DFT results

With r2SCAN+rVV10, we obtain for the (021) surface of triclinic Sc<sub>2</sub>Te<sub>5</sub>O<sub>13</sub> (P-1) (terminated by 2 O, with Sc<sub>2</sub>Te<sub>3</sub>O<sub>7</sub> beneath) a surface energy per unit area of 0.82 J/m^2.